Relaxed structures from a DFT study of Si on Al's site next to Y on Al's site in AlN (P63mc)

They can include metastable forms, forms that only their symmetry keeps from distorting, and reference structures, such as a clean host or a free molecule. Many lattices were held, and may come from another functional. Learned potentials proposed many of the starting structures, and made any amorphous part.

A supercell with the defect (78 Al, 80 N, 1 Si and 1 Y atoms, charge +1), relaxed in r2SCAN:
160
Lattice="-12.4285 0 0 6.2142 -5.3817 9.9579 -1.5536 13.4542 0" pbc="T T T"
Al -9.317 1.797 0.042
Al -4.659 4.478 0.013
Al -1.551 4.478 0.026
Al -12.423 7.178 0.012
Al -9.319 7.177 0
Al -6.22 7.18 0.015
Al -10.876 9.861 0
Al -4.665 9.873 0.016
Al -1.55 9.872 0.014
Al -6.212 12.558 0
Al -3.106 12.557 0.003
N -10.869 -0.927 1.888
N -7.758 -0.931 1.858
N -4.664 -0.902 1.912
N -1.551 -0.896 1.904
N -6.196 1.794 1.887
N -3.106 1.799 1.887
N -0.021 1.808 1.87
N -10.902 4.505 1.868
N -7.743 4.506 1.873
N -4.659 4.475 1.909
N -1.557 4.483 1.913
N -9.321 7.175 1.9
N -6.209 7.185 1.907
N -3.107 7.171 1.893
N -0.005 7.187 1.904
N -10.872 9.867 1.911
N -7.763 9.861 1.905
N -4.661 9.869 1.91
N -1.554 9.863 1.907
N -9.309 1.793 2.006
Al -7.704 0.841 2.426
Al -10.939 0.864 2.443
Al -9.323 3.676 2.441
Al -4.643 0.897 2.483
Al -1.562 0.9 2.485
Al -6.218 3.586 2.482
Al -3.107 3.585 2.498
Al -0.001 3.591 2.49
Al -10.884 6.294 2.489
Al -7.759 6.294 2.491
Al -4.658 6.277 2.485
Al -1.557 6.283 2.491
Al -9.318 8.965 2.488
Al -6.206 8.971 2.495
Al -3.108 8.961 2.486
Al -0.003 8.976 2.494
Al -7.767 11.646 2.468
Al -1.559 11.648 2.492
Al -10.858 11.661 2.46
Al -4.656 11.657 2.492
N -7.531 0.649 4.325
N 1.331 0.772 4.3
N -9.328 3.878 4.293
N -6.265 -1.809 4.422
N -3.115 -1.802 4.392
N -0.016 -1.836 4.392
N -9.216 -1.731 4.415
N -4.618 0.884 4.382
N -1.596 0.89 4.383
N -6.245 3.557 4.391
N -3.111 3.589 4.394
N 0.007 3.588 4.393
N -7.741 6.34 4.389
N -4.664 6.271 4.391
N -1.554 6.287 4.393
N 1.526 6.343 4.384
N -9.318 8.978 4.389
N -6.205 8.987 4.395
N -3.114 8.955 4.392
N 0.005 9.006 4.395
Y -9.314 1.812 4.888
Si -7.704 -0.951 4.971
Al -4.643 -0.894 4.984
Al -1.56 -0.9 4.977
Al 1.507 -0.93 4.98
Al -6.138 1.761 4.98
Al -3.104 1.8 4.987
Al -0.069 1.783 4.977
Al -4.67 4.477 4.976
Al -1.556 4.491 4.979
Al -7.753 4.567 4.976
Al 1.526 4.57 4.977
Al -9.324 7.184 4.975
Al -6.195 7.198 4.986
Al -3.112 7.167 4.984
Al -0.014 7.207 4.982
Al -7.762 9.826 4.996
Al -1.571 9.847 4.989
Al -4.652 9.865 4.987
Al 1.57 9.86 4.985
N -7.757 -0.902 6.758
N -6.209 -3.597 6.887
N -3.104 -3.588 6.888
N -0.003 -3.594 6.888
N 3.112 -3.582 6.873
N -4.658 -0.898 6.878
N -1.554 -0.897 6.881
N 1.558 -0.896 6.871
N -6.217 1.783 6.872
N -3.108 1.797 6.882
N 0.002 1.791 6.877
N -7.771 4.487 6.877
N -4.667 4.476 6.874
N -1.553 4.483 6.878
N 1.555 4.49 6.879
N -9.323 7.176 6.876
N -6.21 7.181 6.888
N -3.108 7.173 6.888
N -0.001 7.183 6.88
N 3.107 1.792 7.084
Al -6.195 -1.808 7.457
Al -3.1 -1.799 7.48
Al -0.002 -1.798 7.467
Al 3.099 -1.798 7.457
Al -7.749 0.898 7.514
Al -4.653 0.9 7.474
Al -1.556 0.9 7.471
Al 1.531 0.889 7.527
Al -6.219 3.588 7.468
Al -3.107 3.591 7.47
Al 0.002 3.589 7.469
Al 3.105 3.616 7.528
Al -7.768 6.284 7.471
Al -4.662 6.27 7.464
Al -1.549 6.276 7.465
Al 1.551 6.285 7.474
Al -6.202 8.967 7.488
Al -3.11 8.967 7.481
Al 0 8.969 7.47
Al 3.106 8.961 7.471
N -6.227 -1.788 9.34
N 3.119 -1.784 9.349
N -4.652 -4.48 9.397
N -1.558 -4.483 9.392
N 1.56 -4.484 9.367
N 4.659 -4.487 9.361
N -3.108 -1.797 9.389
N 0.007 -1.795 9.361
N -4.659 0.904 9.363
N -1.554 0.904 9.364
N 1.535 0.884 9.407
N 4.681 0.873 9.389
N -6.218 3.585 9.369
N -3.107 3.59 9.372
N 0.004 3.588 9.37
N 3.107 3.608 9.409
N -7.769 6.28 9.368
N -4.662 6.269 9.36
N -1.544 6.274 9.363
N 1.553 6.283 9.374
Al -6.225 -3.582 9.942
Al 0.01 -3.585 9.947
Al -4.674 -0.887 9.941
Al -1.541 -0.886 9.945
Al 3.107 1.792 9.942
Al -6.212 7.162 9.948
Al -3.104 7.158 9.926
Al 3.112 -3.585 9.95
Al -1.549 4.481 9.956
